Simulation summary

According to DFT-r2SCAN, oxygen interstitial (O_i) in amorphous In-Zn oxide with In:Zn = 2:1 (at a site where it rests at charge 0 as a peroxide ion, with O bonded to In at 2.22 Å, In at 2.25 Å, and O bonded to In at 2.22 Å, In at 2.31 Å, Zn at 2.40 Å) (remark: a learned potential made the glass; not checked against measurements, and a related check on crystals missed; a single hole may be bound too weakly; one site in one model) has an effective U of the defect of -0.40 eV.
According to DFT-HSE06, the (-401) twin interface in beta-Ga<sub>2</sub>O<sub>3</sub> (remark: not checked against measurements) has a separation energy of 0.89 J/m2.
According to rev-vdW-DF2, MeOH adsorbed on bare C54-TiSi2(001) (molecularly adsorbed at 0.64 per nm²) (remark: the thin slab distorts; the surface is metastable, as it has a lower form) has a length of the shortest adsorbate-to-surface O-Ti bond of 2.17 Å.
At the DFT-r2SCAN level, Zr-site Si in baddeleyite (ZrO<sub>2</sub>) shows a number of unpaired electrons in the 0 charge state of 0.0, a number of unpaired electrons in the -1 charge state of 1, a number of unpaired electrons in the -2 charge state of 0.0 and a μ_Si in the PAW sphere at defect charge state q = -1 of 0.35 μB.
According to r2SCAN+rVV10, a pseudomorphic Nb overlayer on Ag(100) has a biaxial misfit strain relative to the film's own bcc (100) plane (tensile positive) of -12.5 % and a biaxial misfit strain relative to fcc (100) at equal atomic volume (tensile positive) of -1.8 %.
At the ωB97X-D3(BJ) level, gaseous HfS (name: hafnium monosulfide) shows a ZPVE of 0.035 eV and a vibrational frequency (harmonic) of 560 cm^-1.
At the r2SCAN+rVV10 level, a C atom (in a molecule with no bond to the surface; bonded to 3 C and Ru; one of 3 alike) of intact adsorbed (2,4-dimethylpentadienyl)(ethylcyclopentadienyl)ruthenium on a-SiO<sub>2</sub> with OH coverage of 4.1 nm⁻² (surface coverage 0.69 nm⁻²) (remark: one small patch, and a learned potential made the glass; the surface is metastable, as it has a lower form) shows a shortest C–C bond length of 1.43 Å, a length of the longest carbon–carbon bond of 1.50 Å, a length of the C–Ru bond of 2.17 Å and a height z (z = 0 at the top heavy atom of the adsorbate-free surface) of 3.2 Å.
At the RPBE//PBE0-D3(BJ) level, the gas-phase reaction Rh(EtCp)(chd) → Rh(cyclo[CH2CHCHCHCHCH])(EtCp) + H (chd: 1,3-cyclohexadiene) (remark: not checked against measurements) shows a 298 K enthalpy of reaction of 312.3 kJ mol⁻¹.
According to r2SCAN+rVV10, an SnS-type monolayer of SnSe (uniform polarization reversal at fixed lattice, at the transition state) (remark: not checked against measurements) has a shortest Sn–Se interatomic distance for Sn with 5 neighbours of 2.68 Å and a largest Sn–Se interatomic distance for Sn with 5 neighbours of 3.28 Å.
At the ωB97M-V//ωB97X-D3(BJ) level, the gas-phase dissociative ionization e⁻ + TiO(OH) → TiO + OH⁺ + 2 e⁻ (remark: not checked against measurements) shows a thermodynamic threshold energy at 0 K of 17.66 eV.
At the optB88-vdW//rev-vdW-DF2 level, C2H2 adsorbed on Si/Ti-terminated Ti5Si3(0001) (remark: the same calculation in rev-vdW-DF2 missed its lab check; the program warned about an electronic state) shows an E<sub>ads</sub> (negative if bound) of -4.22 eV and an E<sub>f</sub> (vs. CH<sub>4</sub>(g), H<sub>2</sub>(g)) of 0.21 eV.
According to rev-vdW-DF2//r2SCAN+rVV10, the reaction C2H5O* + H2O → EtOH + OH* at a full inhibitor layer of ethanol (bound by EtOH → C2H5O* + ½ H2; 4.7 per nm²) on bare Cu(111) (1.48 nm² cell) (remark: r2SCAN+rVV10 missed its lab check on layers' densities and losses; includes a rearrangement of the surface) has an E<sub>TS</sub> − E<sub>IS</sub>, with the adsorbed state as initial state (IS) of 0.32 eV.
At the rev-vdW-DF2 level, S substituting for Mo in an isolated 2H-MoS<sub>2</sub> monolayer biaxially compressed by 2% (remark: such values missed their lab check) shows a charge-state transition level (−2/−1) referenced to the VBM of 2.33 eV, a charge-state transition level (−2/−1) under the CBM of -0.52 eV and a vacuum-referenced (-1/-2) charge transition level of -3.74 eV.
According to r2SCAN+rVV10//rev-vdW-DF2, the reaction Nb(Cp)* + H* → Nb* + CpH* on Si-terminated NbSi2(10-12) (remark: the same calculation in rev-vdW-DF2 missed its lab check; the saddle has no imaginary mode on a rigid slab; the saddle is only one stage's, and another may be higher; the barrier may be too low, as DFT didn't follow the whole path; DFT didn't follow the whole path) has a transition-state energy relative to the separately adsorbed reactants of 4.08 eV.
At the a mean-field microkinetic model on RPBE//rev-vdW-DF2 (worse than guessing on published processes) level, Ru(0001) surface under thermal ALD of Ru with RuOF<sub>4</sub> and 1,3-cyclohexadiene supplied in turn (doses: 10 Pa for 2 s then 100 Pa for 10 s, with 5 s purges, chd: 1,3-cyclohexadiene) (remark: this model missed its lab check; etching; that may be false, as this functional puts deposition too far uphill; etching may be this functional's error) shows a net Ru GPC at 400 °C of -1.6 atoms/nm².
According to DFT-PBEsol, vulcanite CuTe in #59 (r2SCAN-relaxed structure, a < b < c) (remark: without dispersion, so weakly bound layers or chains may lie too far apart; the lattice has imaginary phonons at 295 K in one or more functionals) has a ρ₀λ product along a (constant mean free path approximation) of 9.21 ×10⁻¹⁶ Ω m², a ρ₀λ product along b (constant mean free path approximation) of 13.3 ×10⁻¹⁶ Ω m², a ρ₀λ product along c (constant mean free path approximation) of 546 ×10⁻¹⁶ Ω m² and a ρ<sub>0λ</sub> from the directionally averaged conductivity in the constant-mean-free-path approximation of 16.1 ×10⁻¹⁶ Ω m².
At the r2SCAN + T-matrix and Boltzmann transport level, Mg-site P in rock-salt MgO (defects of charge +3, ignoring scattering from mobile carriers) (remark: this method missed its lab check on dopants that give free carriers; the defect's scattering is probably a little low) shows a lattice thermal conductivity at room temperature for a defect concentration of 1 × 10¹⁷ cm⁻³ of 53.8 W m-1 K-1, a lattice thermal conductivity at room temperature for a defect concentration of 1 × 10¹⁸ cm⁻³ of 53.6 W m-1 K-1, a lattice thermal conductivity at room temperature for a defect concentration of 1 × 10¹⁹ cm⁻³ of 51.9 W m-1 K-1, a phononic thermal conductivity at room temperature with 1 × 10²⁰ defects per cubic centimeter of 42.0 W m-1 K-1 and a lattice thermal conductivity (LTC) with 1 × 10^21 defects/cm^3 at room temperature of 24.1 W m-1 K-1.
According to PBEsol on HSE06 geometries, the complex formed by a substitutional Ga atom and a substitutional Ga atom in diamond cubic Si in #227 (charge -1, spin 1/2, about D3d symmetry, nucleus: Si with 4 Si at 2.36 Å, 4.39 Å from the atom with the most spin, mean of 6 alike) has an integrated spin magnetization in the atom's Voronoi volume of 0.001 electrons.
According to LC-ωPBE-D3(BJ)/SMD//B3LYP-D4, the aqueous cleavage of the Si-O bond of Si(OH)3-OH by HF with acetic acid (associative route in 1 M pre-associated etchant with 3 extra explicit solvent waters) (remark: this method missed its lab check; the change with temperature is unreliable) has a log10 of the Eyring rate constant per bond (s⁻¹) at 80 °C and 1 M preassociated etchant of 3.7.
At the r2SCAN+rVV10 level, the reaction CH3Cl(g) → CH3* + Cl* (dissociative adsorption) at two neighbouring top atoms (bare Si and bare Si) on otherwise H-saturated 4H-SiC(0001) (A = 0.98 nm² per surface cell) (remark: its electronic state is in doubt) shows a zero-point energy correction to the transition-state energy relative to the separated reactants of -0.03 eV, a ZPE(adsorbed state before reaction) − ZPE(separated reactants) of 0.03 eV and a ZPE contribution to the overall reaction energy, from the separated reactants to the product of 0.06 eV.
According to DD-RSH-CAM, In-site Mg in GaInZnO<sub>4</sub> in #160 (remark: this method missed its lab check) has a lower limit of the stable charge states of -1 e.
According to optB88-vdW//rev-vdW-DF2, OOH adsorbed on W(110) (remark: the same calculation in rev-vdW-DF2 missed its lab check; some starts fell apart, so it may be short-lived) has an E<sub>f</sub> (vs. H<sub>2</sub>O(g), H<sub>2</sub>(g)) of 2.19 eV.
According to HSE06 ΔSCF on r2SCAN geometries, Y on Ti's site in anatase TiO2 in I41/amd (charge -1, atom: Ti with 6 O at 1.91 to 2.00 Å, 3.1 Å from the defect) (remark: such values missed their lab check, which had only other elements) has a Ti 2p binding energy shift with respect to the pristine bulk of -0.20 eV.
At the CCSD(T)//ωB97X-D3(BJ) level, the gas-phase dissociation SiMe2(OSiH3) → SiMe2 + SiH3O (remark: not checked against measurements) shows a bond dissociation energy (BDE) at 0 K of 4.59 eV.